First-principles data

r2SCAN meta-GGA run on MgRhCuAu (Pmmm) finished: average Bader volume of Mg = 5.1 Å^3, average Bader volume of Rh = 19.4 Å^3, average Bader volume of Cu = 12.7 Å^3, average Bader volume of Au = 21.2 Å^3
r2SCAN meta-GGA run on Ba6Ag2N (P21/c) finished: average Bader volume of Ba = 38.8 Å^3, average Bader volume of Ag = 53.9 Å^3, average Bader volume of N = 20.3 Å^3
r2SCAN meta-GGA run on TiRh4Al3 (P4/mmm) finished: average Bader volume of Ti = 8.8 Å^3, average Bader volume of Rh = 20.9 Å^3, average Bader volume of Al = 5.5 Å^3
r2SCAN meta-GGA run on ordered PdSn0.5Ge0.5 (P21/m) finished: average Bader volume of Pd = 18.2 Å^3, average Bader volume of Sn = 19.2 Å^3, average Bader volume of Ge = 15.8 Å^3
r2SCAN meta-GGA run on RbIn(SeO3)2 (Pnma) finished: average Bader volume of Rb = 27.2 Å^3, average Bader volume of In = 11.6 Å^3, average Bader volume of Se = 15.5 Å^3, average Bader volume of O = 16.7 Å^3
r2SCAN meta-GGA run on MgNiSb (Pnma) finished: average Bader volume of Mg = 6.4 Å^3, average Bader volume of Ni = 16.1 Å^3, average Bader volume of Sb = 32.0 Å^3
r2SCAN meta-GGA run on YNiZn11 (C2/m) finished: average Bader volume of Y = 15.7 Å^3, average Bader volume of Ni = 13.7 Å^3, average Bader volume of Zn = 14.7 Å^3
r2SCAN+rVV10 run on C13H7Cl2FO2 (P21) finished: average Bader volume of C = 9.7 Å^3, average Bader volume of H = 6.6 Å^3, average Bader volume of O = 15.4 Å^3, average Bader volume of Cl = 30.4 Å^3, average Bader volume of F = 14.3 Å^3